Relaxed structures from a DFT study of Mo on Si's site at the threading edge (a-type) dislocation in SiC (P63mc)

They can include metastable forms and reference structures, such as a clean host or a free molecule. Learned potentials proposed many of the starting structures, and made any amorphous part.

The defect in the dipole's cell (C240MoSi239, charge +1, net moment 1 μB), relaxed in r2SCAN:
480
Lattice="13.9724 -16.1839 0.0157 16.7774 16.1839 -0.0009 0 0 10.0766" pbc="T T T"
Si 3.01 -3.271 0.004
Si 8.905 -3.333 0.007
Si 11.853 -3.202 0.007
Si 9.948 -0.526 0.007
Si 12.961 -0.448 0.007
Si 16.018 -0.387 0.012
Si 4.048 2.11 0.01
Si 7.648 2.097 0.023
Si 10.848 2.241 0.004
Si 9.009 4.912 0.002
Si 4.809 -0.773 0.075
Si 7.115 -0.804 0.11
Si 19.155 -0.242 0.066
C 5.96 -3.473 1.847
C 22.554 2.491 1.843
C 14.842 -13.966 1.899
C 10.425 -11.252 1.886
C 13.494 -11.275 1.897
C 16.628 -11.311 1.907
C 8.996 -8.599 1.88
C 12.038 -8.607 1.891
C 15.118 -8.586 1.9
C 18.234 -8.564 1.907
C 21.333 -8.54 1.91
C 7.485 -6.012 1.873
C 10.505 -5.966 1.885
C 13.533 -5.904 1.894
C 16.623 -5.838 1.9
C 22.902 -5.762 1.905
C 19.76 -5.729 1.913
C 8.911 -3.369 1.882
C 3.024 -3.265 1.885
C 11.856 -3.226 1.895
C 14.892 -3.163 1.898
C 24.606 -3.066 1.907
C 18.034 -3.039 1.906
C 21.383 -2.975 1.893
C 7.303 -0.763 1.935
C 4.679 -0.68 1.925
C 1.835 -0.494 1.874
C 10.039 -0.547 1.886
C 12.98 -0.457 1.892
C 16.002 -0.389 1.9
C 26.52 -0.411 1.9
C 29.586 -0.444 1.897
C 23.395 -0.282 1.903
C 19.016 -0.075 1.917
C 4.104 2.099 1.896
C 7.504 2.057 1.904
C 10.776 2.212 1.895
C 13.88 2.298 1.886
C 25.487 2.312 1.878
C 28.509 2.25 1.891
C 16.841 2.418 1.868
C 19.77 2.554 1.85
C 5.819 4.816 1.894
C 8.978 4.886 1.902
C 12.104 4.974 1.892
C 15.158 5.042 1.883
C 24.184 5.02 1.873
C 18.17 5.096 1.875
C 21.181 5.143 1.867
C 22.724 7.647 1.872
C 10.471 7.671 1.893
C 13.563 7.701 1.887
C 16.615 7.713 1.881
C 19.652 7.692 1.874
C 21.201 10.215 1.871
C 18.178 10.33 1.88
C 12.054 10.392 1.888
C 15.139 10.376 1.884
C 16.818 13.031 1.885
C 13.763 13.063 1.887
Si 13.209 -14.86 2.526
Si 11.919 -12.161 2.523
Si 15.017 -12.184 2.523
Si 10.499 -9.492 2.521
Si 13.566 -9.494 2.525
Si 16.67 -9.493 2.526
Si 19.789 -9.51 2.527
Si 9 -6.863 2.52
Si 5.948 -6.82 2.517
Si 12.031 -6.839 2.523
Si 15.096 -6.784 2.525
Si 18.213 -6.715 2.528
Si 21.327 -6.683 2.532
Si 4.451 -4.25 2.512
Si 7.456 -4.296 2.513
Si 10.423 -4.216 2.52
Si 13.414 -4.12 2.523
Si 16.514 -4.027 2.526
Si 26.14 -4.002 2.533
Si 19.72 -3.86 2.539
Si 22.972 -3.949 2.539
Si 5.981 -1.772 2.509
Si 8.732 -1.625 2.52
Si 3.192 -1.504 2.532
Si 11.575 -1.441 2.52
Si 14.571 -1.375 2.514
Si 24.901 -1.289 2.543
Si 28 -1.346 2.53
Si 17.707 -1.232 2.507
Si 5.707 0.979 2.471
Si 9.282 1.172 2.505
Si 2.369 1.255 2.505
Si 12.437 1.318 2.514
Si 15.471 1.393 2.511
Si 26.921 1.359 2.525
Si 23.918 1.48 2.517
Si 18.385 1.567 2.472
Si 4.208 3.915 2.501
Si 7.42 3.894 2.501
Si 10.593 4.017 2.511
Si 13.682 4.091 2.514
Si 25.645 4.079 2.516
Si 16.697 4.173 2.509
Si 22.634 4.208 2.501
Si 19.708 4.26 2.505
Si 8.93 6.722 2.517
Si 12.037 6.777 2.517
Si 15.101 6.814 2.517
Si 18.136 6.836 2.514
Si 24.229 6.758 2.514
Si 21.182 6.85 2.516
Si 19.666 9.416 2.517
Si 10.484 9.49 2.517
Si 13.588 9.487 2.517
Si 16.643 9.47 2.517
Si 15.259 12.147 2.517
Si 18.27 12.08 2.519
Si 17.063 14.805 2.515
Si 21.829 -1.284 2.618
Mo 21.13 1.127 2.578
C 5.959 -1.863 4.326
C 21.125 1.632 4.342
C 13.258 -14.866 4.425
C 11.941 -12.171 4.419
C 15.036 -12.187 4.423
C 10.506 -9.504 4.413
C 13.574 -9.501 4.42
C 16.677 -9.495 4.428
C 19.792 -9.521 4.435
C 9.002 -6.877 4.403
C 12.029 -6.852 4.414
C 5.944 -6.833 4.398
C 15.092 -6.793 4.425
C 18.217 -6.717 4.435
C 21.328 -6.688 4.439
C 4.444 -4.28 4.385
C 7.456 -4.329 4.389
C 10.419 -4.243 4.403
C 13.392 -4.136 4.418
C 16.494 -4.044 4.431
C 26.163 -4.016 4.433
C 19.731 -3.831 4.446
C 8.756 -1.703 4.4
C 3.236 -1.526 4.406
C 11.527 -1.47 4.414
C 14.499 -1.406 4.411
C 28.064 -1.36 4.424
C 17.588 -1.315 4.394
C 22.011 -1.291 4.408
C 24.99 -1.309 4.423
C 5.655 1.058 4.416
C 9.258 1.174 4.423
C 2.408 1.259 4.416
C 12.382 1.307 4.419
C 26.973 1.345 4.418
C 15.407 1.38 4.415
C 23.974 1.422 4.408
C 18.304 1.571 4.403
C 4.213 3.924 4.411
C 7.411 3.867 4.415
C 10.578 4.006 4.416
C 13.661 4.076 4.415
C 25.662 4.058 4.411
C 16.676 4.158 4.408
C 22.658 4.204 4.384
C 19.677 4.257 4.387
C 8.923 6.708 4.42
C 12.032 6.766 4.417
C 15.096 6.802 4.411
C 18.128 6.828 4.399
C 21.178 6.833 4.394
C 24.232 6.751 4.4
C 19.664 9.401 4.395
C 10.486 9.481 4.422
C 13.596 9.476 4.414
C 16.649 9.461 4.405
C 15.285 12.135 4.409
C 18.288 12.067 4.399
C 17.118 14.788 4.41
C 22.979 -3.952 4.451
Si 14.877 -13.971 5.047
Si 10.442 -11.262 5.043
Si 13.511 -11.283 5.043
Si 16.635 -11.316 5.04
Si 8.999 -8.607 5.04
Si 12.041 -8.617 5.042
Si 15.118 -8.597 5.043
Si 18.235 -8.577 5.046
Si 21.332 -8.556 5.049
Si 7.48 -6.032 5.039
Si 10.497 -5.984 5.042
Si 13.52 -5.919 5.043
Si 16.61 -5.856 5.046
Si 19.761 -5.745 5.048
Si 5.955 -3.521 5.043
Si 8.898 -3.425 5.047
Si 3.049 -3.281 5.033
Si 11.822 -3.246 5.042
Si 14.852 -3.183 5.044
Si 4.793 -0.7 5.001
Si 12.889 -0.47 5.048
Si 26.613 -0.422 5.047
Si 23.538 -0.338 5.04
Si 7.492 2.014 5.039
Si 4.106 2.111 5.022
Si 10.744 2.207 5.039
Si 28.553 2.241 5.046
Si 13.828 2.29 5.044
Si 25.53 2.292 5.05
Si 22.626 2.482 5.029
Si 19.704 2.553 5.043
Si 5.818 4.803 5.031
Si 8.966 4.862 5.028
Si 12.088 4.963 5.035
Si 15.14 5.034 5.039
Si 24.201 5.018 5.034
Si 18.151 5.097 5.035
Si 21.18 5.117 5.028
Si 22.72 7.636 5.036
Si 10.47 7.657 5.035
Si 13.564 7.691 5.037
Si 16.615 7.709 5.036
Si 19.652 7.683 5.035
Si 21.199 10.2 5.037
Si 18.189 10.322 5.034
Si 12.071 10.378 5.037
Si 15.155 10.368 5.036
Si 16.854 13.021 5.035
Si 13.805 13.054 5.034
Si 22.909 -5.778 5.056
Si 17.998 -3.078 5.053
Si 24.652 -3.085 5.052
Si 21.419 -2.957 5.085
Si 7.271 -1.026 5.097
Si 9.959 -0.564 5.063
Si 1.916 -0.503 5.056
Si 29.661 -0.454 5.053
Si 15.845 -0.377 5.053
Si 18.597 -0.065 5.136
Si 16.782 2.415 5.06
C 14.864 -13.968 6.941
C 13.503 -11.272 6.933
C 16.627 -11.308 6.936
C 10.437 -11.249 6.928
C 9.004 -8.581 6.919
C 12.039 -8.598 6.929
C 15.116 -8.587 6.937
C 18.234 -8.577 6.945
C 21.334 -8.55 6.948
C 7.485 -5.999 6.913
C 10.495 -5.949 6.923
C 13.522 -5.899 6.933
C 16.615 -5.848 6.943
C 19.753 -5.744 6.948
C 5.954 -3.499 6.904
C 8.872 -3.352 6.912
C 3.042 -3.279 6.902
C 11.817 -3.221 6.926
C 14.863 -3.165 6.934
C 18.005 -3.07 6.946
C 24.6 -3.066 6.948
C 5.133 -0.784 6.874
C 6.772 -0.808 6.888
C 9.805 -0.55 6.94
C 2.037 -0.509 6.938
C 12.868 -0.466 6.933
C 29.68 -0.452 6.94
C 15.904 -0.407 6.93
C 26.603 -0.421 6.937
C 18.937 -0.308 6.899
C 23.56 -0.337 6.915
C 4.106 2.114 6.926
C 7.583 2.089 6.937
C 10.793 2.228 6.935
C 28.54 2.246 6.935
C 13.872 2.296 6.934
C 25.517 2.3 6.932
C 16.859 2.373 6.938
C 22.622 2.543 6.881
C 19.744 2.574 6.892
C 5.829 4.796 6.933
C 8.994 4.9 6.924
C 12.109 4.985 6.928
C 15.163 5.036 6.926
C 18.162 5.116 6.911
C 24.203 5.052 6.911
C 21.181 5.174 6.893
C 10.471 7.681 6.93
C 13.568 7.705 6.927
C 16.616 7.725 6.918
C 19.648 7.711 6.909
C 22.724 7.67 6.91
C 21.198 10.223 6.909
C 18.183 10.338 6.913
C 12.055 10.396 6.93
C 15.148 10.384 6.923
C 16.848 13.033 6.918
C 13.781 13.065 6.923
C 22.882 -5.74 6.955
C 21.311 -2.879 6.974
Si 4.58 -2.492 7.544
Si 22.334 0.843 7.532
Si 20.116 0.896 7.547
Si 21.195 3.486 7.545
Si 16.521 -13.111 7.569
Si 13.357 -13.049 7.567
Si 11.99 -10.369 7.563
Si 15.082 -10.39 7.565
Si 18.227 -10.433 7.567
Si 8.963 -10.315 7.56
Si 7.49 -7.712 7.559
Si 10.521 -7.705 7.562
Si 13.567 -7.691 7.563
Si 16.661 -7.673 7.566
Si 19.776 -7.617 7.568
Si 5.958 -5.181 7.561
Si 8.963 -5.097 7.565
Si 11.967 -5.006 7.562
Si 15.023 -4.967 7.564
Si 18.134 -4.892 7.567
Si 24.491 -4.868 7.569
Si 21.312 -4.787 7.575
Si 7.343 -2.547 7.568
Si 10.246 -2.332 7.563
Si 13.255 -2.258 7.562
Si 16.328 -2.202 7.565
Si 26.26 -2.193 7.567
Si 19.514 -2.08 7.565
Si 23.08 -2.084 7.571
Si 3.757 0.341 7.566
Si 8.087 0.336 7.586
Si 0.562 0.445 7.559
Si 11.228 0.452 7.57
Si 14.28 0.519 7.572
Si 25.165 0.536 7.569
Si 28.213 0.479 7.57
Si 17.266 0.617 7.591
Si 5.837 2.926 7.57
Si 9.121 3.091 7.559
Si 12.272 3.195 7.562
Si 27.074 3.173 7.566
Si 15.309 3.267 7.57
Si 24.13 3.325 7.552
Si 18.252 3.393 7.562
Si 7.387 5.771 7.554
Si 10.519 5.86 7.556
Si 13.612 5.921 7.558
Si 16.643 5.977 7.558
Si 19.66 5.999 7.555
Si 22.716 5.96 7.556
Si 21.19 8.514 7.556
Si 8.905 8.59 7.557
Si 12.021 8.597 7.556
Si 15.099 8.614 7.556
Si 18.144 8.596 7.554
Si 19.729 11.161 7.554
Si 13.637 11.285 7.554
Si 16.706 11.264 7.554
Si 18.425 13.903 7.554
Si 15.383 13.96 7.553
C 8.951 -10.31 9.442
C 7.492 -7.697 9.438
C 10.523 -7.696 9.449
C 5.962 -5.151 9.432
C 8.981 -5.079 9.447
C 4.524 -2.477 9.427
C 7.402 -2.504 9.433
C 3.567 0.369 9.434
C 8.289 0.376 9.442
C 20.409 0.891 9.425
C 22.037 0.86 9.42
C 15.36 3.277 9.448
C 24.094 3.326 9.422
C 18.298 3.39 9.426
C 21.197 3.53 9.405
C 16.658 5.979 9.442
C 19.663 6.014 9.432
C 22.719 5.975 9.43
C 21.195 8.524 9.436
C 15.097 8.62 9.448
C 18.139 8.603 9.441
C 19.715 11.167 9.443
C 16.688 11.274 9.447
C 18.374 13.914 9.444
C 15.332 13.968 9.448
C 14.433 -15.725 9.459
C 16.49 -13.101 9.472
C 13.317 -13.039 9.462
C 11.975 -10.361 9.455
C 15.07 -10.382 9.466
C 18.227 -10.431 9.474
C 13.568 -7.679 9.46
C 16.666 -7.662 9.468
C 19.776 -7.601 9.475
C 22.878 -7.585 9.475
C 11.985 -4.988 9.456
C 15.043 -4.95 9.462
C 18.15 -4.871 9.47
C 24.475 -4.857 9.471
C 21.313 -4.78 9.477
C 10.3 -2.306 9.452
C 13.311 -2.239 9.458
C 16.386 -2.181 9.465
C 26.207 -2.186 9.467
C 19.574 -2.05 9.488
C 23.022 -2.083 9.476
C 11.346 0.475 9.451
C 14.391 0.532 9.459
C 25.027 0.548 9.464
C 28.123 0.488 9.462
C 17.445 0.61 9.455
C 5.842 2.886 9.467
C 9.158 3.109 9.466
C 12.319 3.21 9.458
C 27.033 3.183 9.451
C 7.389 5.776 9.462
C 10.532 5.872 9.459
C 13.628 5.931 9.452
C 12.019 8.606 9.454
C 13.617 11.294 9.45
Si 14.814 -13.962 10.086
Si 13.482 -11.265 10.083
Si 16.61 -11.303 10.087
Si 10.418 -11.237 10.079
Si 8.997 -8.572 10.078
Si 12.034 -8.59 10.081
Si 15.111 -8.58 10.083
Si 18.232 -8.573 10.085
Si 21.333 -8.544 10.088
Si 7.485 -5.976 10.078
Si 10.504 -5.94 10.08
Si 13.532 -5.887 10.081
Si 16.624 -5.837 10.082
Si 19.752 -5.746 10.088
Si 22.886 -5.742 10.083
Si 5.955 -3.434 10.062
Si 14.897 -3.148 10.082
Si 24.577 -3.052 10.084
Si 18.039 -3.049 10.083
Si 21.319 -2.919 10.069
Si 1.905 -0.497 10.067
Si 26.501 -0.406 10.087
Si 29.595 -0.441 10.087
Si 23.338 -0.29 10.084
Si 13.93 2.311 10.078
Si 25.461 2.317 10.073
Si 28.489 2.255 10.083
Si 16.926 2.39 10.069
Si 22.565 2.542 10.062
Si 19.82 2.569 10.068
Si 5.829 4.795 10.071
Si 12.129 4.997 10.077
Si 15.184 5.051 10.075
Si 18.187 5.122 10.075
Si 24.186 5.054 10.073
Si 21.186 5.196 10.075
Si 10.478 7.688 10.074
Si 13.572 7.715 10.074
Si 16.621 7.731 10.075
Si 19.653 7.726 10.075
Si 22.728 7.683 10.074
Si 21.202 10.245 10.075
Si 18.174 10.344 10.075
Si 12.048 10.406 10.071
Si 15.137 10.392 10.073
Si 16.813 13.044 10.075
Si 13.749 13.077 10.072

The defect in the dipole's cell (C240MoSi239, charge +2), relaxed in r2SCAN:
480
Lattice="13.9724 -16.1839 0.0157 16.7774 16.1839 -0.0009 0 0 10.0766" pbc="T T T"
Si 3.011 -3.271 0.004
Si 8.904 -3.333 0.007
Si 11.851 -3.202 0.007
Si 9.947 -0.526 0.008
Si 12.96 -0.449 0.008
Si 16.016 -0.39 0.014
Si 4.048 2.11 0.01
Si 7.648 2.097 0.024
Si 10.847 2.241 0.005
Si 9.009 4.913 0.002
Si 4.809 -0.773 0.075
Si 7.115 -0.804 0.111
Si 19.154 -0.248 0.065
C 5.96 -3.474 1.848
C 14.839 -13.966 1.898
C 10.423 -11.255 1.887
C 13.493 -11.276 1.896
C 16.627 -11.311 1.907
C 8.995 -8.601 1.881
C 12.037 -8.608 1.891
C 15.117 -8.587 1.899
C 18.234 -8.563 1.906
C 21.333 -8.538 1.908
C 7.484 -6.014 1.874
C 10.504 -5.967 1.885
C 13.532 -5.905 1.894
C 16.622 -5.838 1.898
C 22.902 -5.763 1.901
C 19.761 -5.726 1.909
C 8.911 -3.369 1.883
C 3.024 -3.265 1.886
C 11.856 -3.226 1.896
C 14.892 -3.163 1.898
C 24.612 -3.07 1.899
C 18.034 -3.039 1.903
C 21.39 -2.979 1.874
C 7.304 -0.763 1.935
C 4.68 -0.68 1.926
C 1.835 -0.494 1.873
C 10.04 -0.547 1.887
C 12.982 -0.457 1.894
C 16.008 -0.39 1.903
C 26.523 -0.412 1.894
C 29.587 -0.445 1.895
C 23.408 -0.299 1.884
C 19.031 -0.083 1.923
C 4.103 2.099 1.896
C 7.505 2.058 1.905
C 10.778 2.213 1.896
C 28.503 2.249 1.89
C 13.886 2.298 1.888
C 25.473 2.308 1.874
C 16.852 2.416 1.873
C 19.782 2.547 1.87
C 22.531 2.479 1.856
C 5.819 4.817 1.893
C 8.978 4.887 1.902
C 12.105 4.974 1.894
C 15.159 5.04 1.887
C 24.183 5.017 1.875
C 18.17 5.094 1.88
C 21.181 5.133 1.872
C 22.722 7.643 1.875
C 10.471 7.672 1.892
C 13.564 7.7 1.888
C 16.616 7.712 1.884
C 19.653 7.688 1.878
C 21.201 10.213 1.873
C 18.179 10.328 1.881
C 12.056 10.39 1.885
C 15.14 10.375 1.884
C 16.819 13.03 1.885
C 13.765 13.062 1.884
Si 13.208 -14.861 2.525
Si 11.919 -12.161 2.524
Si 15.017 -12.184 2.523
Si 10.499 -9.492 2.522
Si 13.565 -9.495 2.525
Si 16.67 -9.494 2.526
Si 19.788 -9.51 2.525
Si 9 -6.862 2.521
Si 5.948 -6.82 2.52
Si 12.03 -6.84 2.523
Si 15.094 -6.785 2.524
Si 18.211 -6.716 2.525
Si 21.325 -6.684 2.528
Si 7.456 -4.296 2.514
Si 4.452 -4.25 2.513
Si 10.423 -4.216 2.521
Si 13.412 -4.121 2.524
Si 16.51 -4.03 2.525
Si 22.983 -3.957 2.529
Si 26.147 -4.008 2.529
Si 19.713 -3.863 2.533
Si 5.981 -1.772 2.51
Si 8.733 -1.625 2.521
Si 3.193 -1.504 2.532
Si 11.575 -1.442 2.521
Si 14.57 -1.377 2.515
Si 24.923 -1.302 2.534
Si 28.007 -1.349 2.528
Si 17.707 -1.239 2.511
Si 5.708 0.978 2.472
Si 9.282 1.172 2.506
Si 2.369 1.255 2.505
Si 12.438 1.318 2.515
Si 15.472 1.39 2.515
Si 26.92 1.357 2.524
Si 23.923 1.465 2.526
Si 18.38 1.551 2.488
Si 4.208 3.915 2.501
Si 7.419 3.894 2.501
Si 10.592 4.017 2.512
Si 13.681 4.092 2.517
Si 25.646 4.081 2.518
Si 16.697 4.174 2.516
Si 22.639 4.215 2.512
Si 19.703 4.266 2.518
Si 8.929 6.722 2.516
Si 12.037 6.777 2.518
Si 15.101 6.814 2.519
Si 18.135 6.838 2.519
Si 24.23 6.76 2.517
Si 21.182 6.85 2.522
Si 19.667 9.416 2.519
Si 10.486 9.489 2.514
Si 13.59 9.485 2.516
Si 16.645 9.47 2.519
Si 15.263 12.146 2.516
Si 18.271 12.079 2.519
Si 17.065 14.804 2.514
Si 21.911 -1.327 2.579
Mo 21.126 1.15 2.59
C 5.958 -1.863 4.326
C 21.135 1.677 4.337
C 13.257 -14.867 4.424
C 11.941 -12.171 4.418
C 15.036 -12.187 4.423
C 10.506 -9.505 4.413
C 13.574 -9.502 4.42
C 16.677 -9.494 4.428
C 19.792 -9.52 4.434
C 9.001 -6.877 4.404
C 12.029 -6.853 4.415
C 5.944 -6.835 4.399
C 15.091 -6.794 4.424
C 18.216 -6.715 4.432
C 21.327 -6.683 4.435
C 4.444 -4.281 4.385
C 7.456 -4.33 4.39
C 10.418 -4.244 4.404
C 13.391 -4.137 4.418
C 16.491 -4.046 4.429
C 26.162 -4.014 4.43
C 22.971 -3.921 4.441
C 19.725 -3.825 4.438
C 8.755 -1.703 4.4
C 3.236 -1.527 4.406
C 11.526 -1.47 4.414
C 14.496 -1.408 4.412
C 28.062 -1.361 4.42
C 17.583 -1.32 4.394
C 24.984 -1.308 4.415
C 21.988 -1.243 4.359
C 5.656 1.058 4.416
C 9.258 1.174 4.423
C 2.407 1.259 4.415
C 12.383 1.307 4.421
C 26.971 1.345 4.415
C 15.407 1.38 4.418
C 23.973 1.427 4.41
C 18.307 1.565 4.415
C 4.213 3.925 4.411
C 7.411 3.868 4.415
C 10.578 4.007 4.417
C 13.661 4.077 4.417
C 25.662 4.058 4.412
C 16.676 4.156 4.414
C 22.661 4.211 4.389
C 19.678 4.256 4.396
C 8.923 6.711 4.419
C 12.03 6.77 4.417
C 15.096 6.802 4.413
C 18.129 6.826 4.403
C 21.177 6.832 4.399
C 24.233 6.752 4.402
C 19.664 9.4 4.397
C 10.481 9.492 4.419
C 13.595 9.477 4.414
C 16.649 9.46 4.406
C 15.285 12.135 4.408
C 18.288 12.066 4.399
C 17.117 14.788 4.409
Si 14.879 -13.971 5.046
Si 10.446 -11.26 5.044
Si 13.513 -11.283 5.043
Si 16.636 -11.316 5.04
Si 9.001 -8.604 5.042
Si 12.042 -8.617 5.043
Si 15.118 -8.597 5.043
Si 18.235 -8.578 5.045
Si 21.331 -8.557 5.048
Si 7.48 -6.031 5.04
Si 10.498 -5.984 5.042
Si 13.519 -5.92 5.043
Si 16.607 -5.859 5.045
Si 19.758 -5.749 5.046
Si 5.955 -3.521 5.044
Si 8.897 -3.425 5.048
Si 3.05 -3.281 5.033
Si 11.821 -3.246 5.043
Si 14.848 -3.185 5.045
Si 24.655 -3.082 5.05
Si 4.793 -0.7 5.001
Si 12.885 -0.469 5.05
Si 26.616 -0.42 5.046
Si 23.544 -0.322 5.038
Si 7.491 2.014 5.039
Si 4.107 2.112 5.023
Si 10.742 2.208 5.04
Si 28.557 2.243 5.046
Si 13.824 2.291 5.047
Si 22.643 2.503 5.046
Si 5.818 4.802 5.031
Si 8.965 4.863 5.029
Si 12.085 4.965 5.037
Si 15.137 5.034 5.043
Si 24.208 5.025 5.04
Si 18.145 5.099 5.044
Si 21.18 5.121 5.039
Si 22.721 7.638 5.04
Si 10.467 7.66 5.035
Si 13.562 7.692 5.038
Si 16.614 7.709 5.039
Si 19.651 7.684 5.039
Si 21.199 10.201 5.038
Si 18.189 10.323 5.035
Si 12.071 10.379 5.036
Si 15.155 10.368 5.036
Si 16.855 13.021 5.035
Si 13.806 13.054 5.033
Si 22.902 -5.771 5.054
Si 17.989 -3.082 5.053
Si 21.387 -2.945 5.073
Si 7.27 -1.026 5.098
Si 9.957 -0.564 5.064
Si 1.917 -0.503 5.056
Si 29.663 -0.453 5.052
Si 15.834 -0.376 5.057
Si 25.538 2.298 5.052
Si 16.777 2.416 5.067
Si 19.69 2.56 5.067
Si 18.572 -0.072 5.153
C 14.864 -13.968 6.94
C 13.502 -11.272 6.933
C 16.627 -11.308 6.936
C 10.437 -11.25 6.929
C 9.004 -8.582 6.921
C 12.039 -8.599 6.929
C 15.116 -8.588 6.936
C 18.234 -8.576 6.944
C 21.333 -8.548 6.946
C 7.485 -6 6.914
C 10.495 -5.95 6.923
C 13.522 -5.9 6.933
C 16.614 -5.849 6.942
C 19.751 -5.742 6.943
C 22.881 -5.734 6.949
C 5.954 -3.499 6.905
C 8.871 -3.352 6.913
C 3.042 -3.28 6.903
C 11.816 -3.221 6.926
C 14.861 -3.166 6.934
C 18.003 -3.071 6.945
C 24.601 -3.064 6.942
C 5.133 -0.784 6.874
C 6.772 -0.808 6.888
C 9.805 -0.55 6.941
C 2.037 -0.509 6.937
C 12.867 -0.467 6.934
C 29.68 -0.452 6.939
C 15.902 -0.407 6.933
C 26.602 -0.421 6.933
C 18.934 -0.309 6.906
C 23.555 -0.337 6.907
C 4.107 2.115 6.926
C 7.583 2.09 6.937
C 10.792 2.229 6.936
C 28.539 2.246 6.934
C 13.872 2.296 6.937
C 25.516 2.3 6.931
C 16.859 2.372 6.945
C 22.621 2.544 6.89
C 19.744 2.573 6.907
C 5.829 4.797 6.932
C 8.993 4.901 6.924
C 12.108 4.986 6.929
C 15.164 5.036 6.929
C 18.162 5.114 6.918
C 24.203 5.052 6.915
C 21.181 5.172 6.903
C 10.47 7.684 6.929
C 13.567 7.706 6.927
C 16.616 7.724 6.921
C 19.648 7.71 6.912
C 22.724 7.669 6.913
C 21.198 10.223 6.911
C 18.184 10.337 6.914
C 12.055 10.397 6.928
C 15.148 10.383 6.923
C 16.849 13.032 6.917
C 13.782 13.064 6.921
C 21.307 -2.867 6.96
Si 4.581 -2.492 7.545
Si 22.331 0.841 7.53
Si 16.522 -13.111 7.569
Si 13.359 -13.049 7.567
Si 11.991 -10.369 7.564
Si 15.082 -10.391 7.564
Si 18.227 -10.434 7.567
Si 8.966 -10.312 7.563
Si 7.49 -7.711 7.561
Si 10.522 -7.704 7.563
Si 13.567 -7.692 7.564
Si 16.66 -7.674 7.565
Si 19.775 -7.618 7.566
Si 5.958 -5.181 7.562
Si 8.963 -5.097 7.566
Si 11.967 -5.007 7.562
Si 15.021 -4.969 7.564
Si 18.131 -4.894 7.565
Si 24.492 -4.869 7.565
Si 21.309 -4.788 7.566
Si 7.343 -2.547 7.568
Si 10.245 -2.332 7.564
Si 13.252 -2.259 7.563
Si 16.324 -2.204 7.566
Si 26.263 -2.195 7.563
Si 19.507 -2.082 7.564
Si 23.08 -2.087 7.561
Si 3.759 0.341 7.566
Si 8.086 0.337 7.587
Si 0.565 0.446 7.559
Si 11.226 0.452 7.571
Si 14.275 0.519 7.575
Si 25.168 0.536 7.562
Si 28.216 0.479 7.568
Si 17.259 0.617 7.598
Si 20.113 0.892 7.553
Si 5.837 2.925 7.57
Si 9.12 3.091 7.559
Si 12.27 3.196 7.564
Si 27.078 3.175 7.566
Si 15.305 3.268 7.575
Si 24.133 3.328 7.556
Si 18.247 3.395 7.571
Si 21.194 3.487 7.555
Si 7.386 5.771 7.554
Si 10.517 5.861 7.556
Si 13.61 5.922 7.56
Si 16.641 5.978 7.562
Si 19.658 6.001 7.561
Si 22.717 5.962 7.561
Si 21.19 8.515 7.559
Si 8.904 8.59 7.554
Si 12.021 8.597 7.555
Si 15.099 8.614 7.557
Si 18.143 8.597 7.557
Si 19.73 11.162 7.555
Si 13.638 11.285 7.553
Si 16.707 11.264 7.554
Si 18.427 13.903 7.554
Si 15.386 13.959 7.551
C 8.95 -10.311 9.444
C 7.491 -7.699 9.44
C 5.962 -5.152 9.433
C 8.981 -5.08 9.448
C 4.524 -2.477 9.427
C 7.402 -2.505 9.433
C 3.566 0.369 9.434
C 8.289 0.377 9.442
C 20.412 0.885 9.431
C 22.04 0.856 9.42
C 24.093 3.324 9.426
C 18.299 3.387 9.435
C 21.196 3.525 9.421
C 16.659 5.977 9.447
C 19.663 6.011 9.437
C 22.718 5.973 9.435
C 21.195 8.523 9.439
C 15.098 8.619 9.449
C 18.14 8.601 9.444
C 19.716 11.166 9.444
C 13.618 11.294 9.449
C 16.688 11.273 9.447
C 18.374 13.914 9.444
C 15.333 13.968 9.446
C 14.433 -15.726 9.458
C 16.489 -13.101 9.472
C 13.315 -13.04 9.461
C 11.974 -10.362 9.456
C 15.069 -10.382 9.466
C 18.227 -10.431 9.473
C 10.522 -7.697 9.45
C 13.568 -7.68 9.46
C 16.665 -7.663 9.467
C 19.775 -7.6 9.473
C 22.878 -7.583 9.472
C 11.985 -4.989 9.457
C 15.042 -4.951 9.462
C 18.148 -4.872 9.468
C 24.477 -4.858 9.466
C 21.313 -4.778 9.467
C 10.3 -2.306 9.453
C 13.311 -2.239 9.459
C 16.385 -2.181 9.465
C 26.209 -2.187 9.463
C 19.573 -2.053 9.486
C 23.025 -2.086 9.465
C 11.347 0.475 9.452
C 14.393 0.532 9.461
C 25.028 0.546 9.456
C 28.123 0.487 9.459
C 17.447 0.608 9.461
C 5.842 2.887 9.467
C 9.158 3.109 9.467
C 12.32 3.21 9.46
C 27.031 3.182 9.451
C 15.361 3.276 9.453
C 7.389 5.778 9.461
C 10.532 5.874 9.459
C 13.629 5.93 9.454
C 12.02 8.606 9.453
Si 14.814 -13.962 10.085
Si 13.482 -11.265 10.083
Si 16.61 -11.304 10.087
Si 10.418 -11.237 10.08
Si 8.997 -8.572 10.079
Si 12.034 -8.59 10.081
Si 15.11 -8.581 10.083
Si 18.231 -8.574 10.084
Si 21.332 -8.544 10.086
Si 7.485 -5.976 10.079
Si 10.503 -5.94 10.081
Si 13.53 -5.888 10.081
Si 16.621 -5.839 10.08
Si 19.75 -5.747 10.083
Si 22.887 -5.743 10.076
Si 5.955 -3.434 10.063
Si 14.895 -3.15 10.081
Si 18.034 -3.053 10.08
Si 24.582 -3.056 10.075
Si 21.319 -2.924 10.05
Si 1.907 -0.497 10.067
Si 26.506 -0.409 10.079
Si 29.599 -0.442 10.084
Si 23.349 -0.295 10.062
Si 13.928 2.31 10.08
Si 25.463 2.315 10.066
Si 28.491 2.254 10.081
Si 16.924 2.388 10.072
Si 22.569 2.535 10.056
Si 19.816 2.561 10.069
Si 5.828 4.794 10.071
Si 12.129 4.997 10.078
Si 15.184 5.051 10.079
Si 18.186 5.123 10.08
Si 24.187 5.056 10.075
Si 21.186 5.198 10.079
Si 10.478 7.688 10.072
Si 13.573 7.715 10.075
Si 16.621 7.731 10.077
Si 19.653 7.727 10.078
Si 22.728 7.684 10.076
Si 21.203 10.246 10.077
Si 18.175 10.344 10.076
Si 12.051 10.404 10.069
Si 15.14 10.392 10.073
Si 16.815 13.044 10.075
Si 13.753 13.075 10.069
